Calculated properties

RPBE//rev-vdW-DF2 gives Ru(acac)2(CO)$_2$* → Ru(CH$_3$C(O)CHC(CH$_2$)O)(acac)(CO)$_2$* + H* (acac = acetylacetonate) on Ru(0001) with a preadsorbed NH layer of 5.7 per nm² (1.59 nm² cell, acac: acetylacetonate) (remark: any barrier to entering the layer is left out) an energy of the transition state relative to the gas-phase reactant of 1.48 eV.

RPBE//rev-vdW-DF2 predicts that the reaction Rh(CH$_2$CHCH$_2$)(CO)$_2$* → Rh(CH$_2$CCH$_2$)(CO)$_2$* + H* on Si-terminated MnP-type RhSi(011) (axes b < a < c) precovered with 7.6 Cl per nm² (A = 1.58 nm²) (remark: the layer rearranges into a higher form than its reference, and a lower one may exist; the barrier may be too low, as DFT didn't follow the whole path) has an energy of the transition state relative to the gas-phase reactant of 2.78 eV and an energy of the transition state less that on the clean surface, both relative to the gas of 2.10 eV.

r²SCAN+rVV10//rev-vdW-DF2 predicts that the elementary step CH$_3$CH(CH$_3$)OH* → CH$_3$C(CH$_3$)OH* + H* on PF$_3$-covered Rh(111) with 3.0 preadsorbed PF$_3$ per nm² (A = 1.01 nm²) (remark: the same calculation in rev-vdW-DF2 missed its lab check on clean surfaces' barriers; any barrier to entering the layer is left out; the slab's lower magnetic state isn't used) has an energy of the transition state relative to the gas-phase reactant of -0.44 eV.

RPBE//rev-vdW-DF2 gives SiCl$_4$* dissociation into SiCl$_3$* and Cl* on the Si-terminated (112) surface of tetragonal MoSi$_2$ with 14.5 preadsorbed F atoms per nm² (A = 1.24 nm²) (remark: the layer has a lower arrangement that the search missed; the saddle has no imaginary mode on a rigid slab; the surface itself rearranges; may include a further rebuilding of the surface; the saddle is mainly another motion than the bond's breaking) an energy of the transition state relative to the gas-phase reactant of 4.41 eV and an energy of the transition state less that on the clean surface, both relative to the gas of 3.05 eV.